monoclinic potassium lead uranium selenide (K2PbUSe4) (P2/m, no. 10) was studied in r2SCAN+rVV10, where its average volume per atom equals 30.4 Å³/atom. orthorhombic barium platinum plutonium sulfide (BaPtPuS3) (Cmcm, no. 63) was studied in r²SCAN, where its average volume per atom equals 23.4 Å³/atom. monoclinic intermetallic Y4Co2Ga5 (P2/m, no. 10) was studied in r²SCAN, where its average volume per atom equals 20.3 Å³/atom. tetragonal intermetallic Ca2ZnAl (P4/mmm, no. 123) was studied in r²SCAN, where its average volume per atom equals 25.2 Å³/atom. Cu2Au5Zn (I4/mmm) was studied in r²SCAN, where its average volume per atom equals 15.7 Å³/atom. Within r²SCAN, orthorhombic scandium hafnium ruthenium silicide (Sc2HfRu3Si3) (Amm2, no. 38) is found to have an average volume per atom of 15.4 Å³/atom. Within r²SCAN, monoclinic magnesium platinum germanide (Mg8Pt2Ge) (C2/m, no. 12) is found to have an average volume per atom of 19.2 Å³/atom. Within r2SCAN+rVV10, monoclinic Ba3Sb2S7 (C2/c, no. 15) is found to have an average volume per atom of 28.9 Å³/atom. CsTl3Cl6 (P21/c) was studied in r2SCAN+rVV10, where its average volume per atom equals 32.0 Å³/atom. monoclinic lead lanthanum silver telluride (PbLaAgTe3) (P21/m, no. 11) was studied in r2SCAN+rVV10, where its average volume per atom equals 32.3 Å³/atom. Within r²SCAN, monoclinic intermetallic Ni3Pd4Cu2 (C2/m, no. 12) is found to have an average volume per atom of 13.0 Å³/atom. Within r²SCAN, TiTa8W2 (C2/m) is found to have an average volume per atom of 17.5 Å³/atom.